DFT results

1. ZrW3Si2 (Fmm2): PBEsol+SOC electronic density of states near the Fermi level (within about 0.2 eV) 0.775 states/eV per atom